Simulation summary

Crystal & Symmetry & Functional & Remark & Enthalpy of formation [eV atom⁻¹] \\
\hline
rhombohedral CdHg2Zn2Te5 & R3m & DFT-PBEsol & - & -0.27 \\
tetragonal LaCu2GeSi & I4mm & r2SCAN+SOC & - & -0.61 \\
monoclinic PbHg3TeSe3 & Cm & PET-OMat-S (machine-learned potential) & - & -0.21 \\
orthorhombic CdZrZnSn & Pmmm & PET-MAD-S 1.6 (machine-learned potential) & - & -0.30 \\
cubic ScAu5 & F-43m & SCAN & - & -0.39 \\
trigonal Li2BaCaP2 & P-3m1 & RPA@r2SCAN & - & -1.13 \\
tetragonal BaCa3Pd & I4mm & r2SCAN+D3(BJ)-ATM & - & -0.29 \\
CsCo2P2 & I4/mmm & DFT-HSE06 & - & -0.35 \\
orthorhombic W3Ge2Si4 & C222 & DFT-PBEsol & - & -0.21 \\
tetragonal LuPd2Ge2 & I4/mmm & SevenNet-l3i5 (machine-learned potential) & - & -0.73 \\
rhombohedral Ir2PtAl4 & R-3m & TM & doubtful: it includes the strain energy of another functional's geometry & -0.82 \\
orthorhombic Ti2RuAl5 & Cmmm & DFT-r2SCAN & - & -0.51 \\
tetragonal LaRh2B2N & I4/mmm & DFT-r2SCAN & - & -1.06 \\
Lu2Tl2SSe3 & P3m1 & vdW-DF & doubtful: it includes the strain energy of another functional's geometry & -1.48 \\
Ta3W2Co & P4/mmm & RPA@r2SCAN & - & -0.07 \\
orthorhombic Zr2CuB2 & Cmmm & DFT-PBEsol & - & -0.66 \\